Calculated properties

SrCaAl4 in F-43m was studied in DFT (r2SCAN), where its electric field gradient V_zz at Sr equals 0.00 ×10²¹ V/m², its electric field gradient V_zz at Ca equals 0.00 ×10²¹ V/m², its electric field gradient V_zz at Al equals 0.87 ×10²¹ V/m², its Al quadrupolar asymmetry parameter η_Q equals 0.00, its magnitude of C_Q(Al) equals 3.09 MHz and its highest nuclear quadrupole resonance frequency of aluminum equals 0.928 MHz. Within DFT (r2SCAN), calcium silver nitride (Ca2AgN) in R3m is found to have an electric field gradient V_zz at Ag of 9.85 ×10²¹ V/m², an Ag quadrupolar asymmetry parameter η_Q of 0.00, an electric field gradient V_zz at N of 1.87 ×10²¹ V/m², a N quadrupolar asymmetry parameter η_Q of 0.00, a magnitude of C_Q(N) of 0.924 MHz and a highest nuclear quadrupole resonance frequency of nitrogen of 0.693 MHz. Within r2SCAN+rVV10, K2Al2Si3S10 in Fdd2 is found to have an electric field gradient V_zz at K of 0.64 ×10²¹ V/m², a K quadrupolar asymmetry parameter η_Q of 0.32, a magnitude of C_Q(K) of 0.932 MHz, a highest nuclear quadrupole resonance frequency of potassium of 0.474 MHz, an electric field gradient V_zz at Al of 1.09 ×10²¹ V/m² and an Al quadrupolar asymmetry parameter η_Q of 0.31. Within DFT (r2SCAN), scandium tantalum iridium boride (Sc2TaIr5B2) in P4/mbm is found to have an electric field gradient V_zz at Sc of 0.90 ×10²¹ V/m², a Sc quadrupolar asymmetry parameter η_Q of 0.04, a magnitude of C_Q(Sc) of 4.79 MHz, a highest nuclear quadrupole resonance frequency of scandium of 1.03 MHz, an electric field gradient V_zz at Ta of -5.63 ×10²¹ V/m² and a Ta quadrupolar asymmetry parameter η_Q of 0.00.